With r²SCAN, we obtain for the H interstitial (H_i) in zirconium (Zr) [P6_3/mmc, No. 194] (energetically preferred site when zero-point energy is neglected, H in 4-fold Zr coordination) a lowest of the three local vibrational mode energies of H (host atoms fixed) of 135 meV, a H vibrational energy ħω (middle of three modes, frozen host lattice) of 159 meV and a highest vibrational mode energy ħω of H (host atoms fixed) of 159 meV.

Calculations on anatase TiO2:Mg,H (1 Mg replacing Ti, 2 interstitial H, 8-formula-unit cell) (lowest-energy configuration found, zero stress, space group P1, axes of the ideal anatase cell with a ≤ b) with LDA (remark: not checked against measurements) yield a lattice parameter a of 3.724 Å, a b lattice parameter of 3.724 Å, a c of 9.591 Å, a cell volume per formula unit of 33.25 Å^3 and a max. cell-angle deviation from 90° of 0.3 °.

With r²SCAN, we obtain for beta-Ga2O3 (C2/m) containing 1.6×10²¹ silicon atoms per cubic centimeter in place of 4.17% of its gallium atoms (neutral dopant in a periodic supercell, site coordinated by 4 O, undoped r2SCAN lattice parameters, Cs site symmetry, without SOC) (remark: not checked against measurements) a doping-induced shift of the lowest VBM-derived level of -0.229 eV, a spectral weight of the lowest sublevel of the split valence band edge of 8 %, a doping-induced shift of the second-lowest sublevel of the split valence band edge of -0.057 eV, a spectral weight of the second-lowest sublevel of the split valence band edge of 37 %, a shift on doping of the third-lowest level into which the valence band edge splits of -0.007 eV and a spectral weight of the third-lowest level into which the valence band edge splits of 49 %.

With transition-state theory on HSE06-D3(BJ)//r2SCAN+rVV10, we obtain for the reaction H2S(g) → SH* + H* (dissociative adsorption) at the two atoms of one dimer (bare As and bare As) on bare c(4×4)β-reconstructed GaAs(001) surface (mid-block dimer, 1.28 nm² periodic cell) (remark: r2SCAN+rVV10 missed its lab check on barriers) a log10(rate/s⁻¹) per free site from the gas at 1 Torr, 400 °C of -6.1, a log10(rate/s⁻¹) per free site from the gas at 1 Torr, 550 °C of -4.4, a log10(rate/s⁻¹) per free site from the gas at 1 Torr, 700 °C of -3.2, a log k (base 10, s⁻¹) referenced to the adsorbed state, T = 400 °C of 0.8 and a log k (base 10, s⁻¹) referenced to the adsorbed state, T = 550 °C of 2.7.